DFT results

cation-codoped polar orthorhombic ZrO₂ containing Y (6.25% of cation sites) and Ta (6.25% of cation sites), stress-free, one quasi-random Zr28Y2Ta2O64 cell, uniform polarization reversal with oxygen crossing the cation planes, through Pbcm
functional: r²SCAN
remark: not checked against measurements
switching barrier: 138.7 meV per formula unit
energy of the reversed state relative to the start, with the dopants left in place: -0.2 meV per formula unit
spontaneous polarization (half the charge switched along c): 68.3 μC/cm²

polar orthorhombic (Pca21) HfO2 with Al on 18.8% of the cation sites and compensating vacancies on 4.69% of the O sites, stress-free, one quasi-random Hf26Al6O61 cell, uniform polarization reversal with oxygen crossing the cation planes, through Pbcm
functional: r2SCAN+rVV10
remark: not checked against measurements; the polar phase is strongly distorted
switching barrier: 159.0 meV per formula unit
energy of the reversed state relative to the start, with the dopants left in place: -16.1 meV per formula unit
spontaneous polarization (half the charge switched along c): 85.3 μC/cm²

Pca2_1 Hf₀.₅Zr₀.₅O₂:(Al,Ti) with 12.5% Al and 6.25% Ti on the cation sublattice and 3.12% charge-compensating V_O on the O sublattice, stress-free, one quasi-random Hf13Zr13Al4Ti2O62 cell, uniform polarization reversal with the polar and spacer layers swapping roles
functional: r2SCAN+rVV10
remark: not checked against measurements; a more distorted form of the stress-free polar phase is lower
switching barrier: 33.8 meV per formula unit
energy of the reversed state relative to the start, with the dopants left in place: -0.6 meV per formula unit
spontaneous polarization (half the charge switched along c): 39.7 μC/cm²

ZrO₂:Ba (Pca2₁, 3.12% cation-site substitution, 1.56% of O sites vacant for charge balance), (111) film at +1% biaxial strain, one quasi-random Zr31BaO63 cell, lowest unconstrained path found for polarization reversal in 32 formula units
functional: DFT-LDA
remark: not checked against measurements
switching barrier: 42.1 meV per formula unit